Formula & Symmetry & System & Functional & Remark & Result \\
\hline
4H-Ag & P63/mmc & - & PW91 & - & density of states within about 0.2 eV of the Fermi level 0.277 states/eV per atom; mean Fermi velocity 13.76 10⁵ m/s \\
Cd3Al & P4/mmm & - & DFT (PBE) & - & density of states within about 0.2 eV of the Fermi level 0.385 states/eV per atom; elastic constant C11 48.85 GPa; elastic constant C12 57.36 GPa; elastic constant C13 37.91 GPa; elastic constant C33 80.83 GPa; elastic constant C44 3.86 GPa \\
VWSi2 & Pmmm & - & DFT (PBE) & - & density of states within about 0.2 eV of the Fermi level 0.681 states/eV per atom; mean Fermi velocity 5.127 10⁵ m/s; shear modulus (Hill average) 87.32 GPa; Young's modulus (Hill average) 228.6 GPa; Poisson's ratio (Hill average) 0.309; longitudinal speed of sound in a polycrystal 5.993 km/s \\
Hf2Ti3CN4 & C2/m & - & DFT (PBE) & - & density of states within about 0.2 eV of the Fermi level 0.352 states/eV per atom \\
AuCuSn2 & Imm2 & - & DFT-LDA & - & density of states within about 0.2 eV of the Fermi level 0.342 states/eV per atom \\
cubic Ni4N & - & - & DFT (PBE) & - & density of states within about 0.2 eV of the Fermi level 1.593 states/eV per atom; spin polarisation near the Fermi level -49.01 %; largest spin moment on one atom 0.671 μB; energy relative to the P-43m structure -107.4 meV/atom \\
CoNiCu2 & P3m1 & - & DFT (PBE) & - & density of states within about 0.2 eV of the Fermi level 0.956 states/eV per atom; mean Fermi velocity 3.064 10⁵ m/s; spin polarisation near the Fermi level -64.89 %; largest spin moment on one atom 1.663 μB \\
ordered PtGe0.5Si0.5 & Pmma & -1% biaxial strain in the (001) plane & DFT (PBEsol) & doubtful & density of states within about 0.2 eV of the Fermi level 0.162 states/eV per atom; energy relative to the unstrained cell 2.642 meV/atom \\
NbTi3C4 & R-3m & +2% biaxial strain in the (0001) plane & r2SCAN meta-GGA & - & density of states within about 0.2 eV of the Fermi level 0.226 states/eV per atom \\
AlHfGeN & P-6m2 & at 1.5 GPa & DFT-LDA & - & density of states within about 0.2 eV of the Fermi level 0.220 states/eV per atom \\
Ni4GePt & P-6m2 & - & DFT (PBEsol) & - & density of states within about 0.2 eV of the Fermi level 1.319 states/eV per atom \\
Li2F & P-3m1 & +1.6% uniaxial strain along [11-20] & DFT (PBEsol) & doubtful & density of states within about 0.2 eV of the Fermi level 0.136 states/eV per atom \\